Computed values

calcite-type InBO3 (R-3c), In vacancy | r2SCAN with HSE06 band edges (remark: further charges may be stable) | number of unpaired spins in charge state +1 0.00 | number of unpaired spins in charge state -2 1 | number of unpaired spins in charge state -3 0.00
orthorhombic CuHoS2 (Pnma), (001) slab, top layer Cu, then a half-occupied layer of S and 2 Ho, from the bulk band edges | r²SCAN (remark: 4f levels left out) | IP 5.5 eV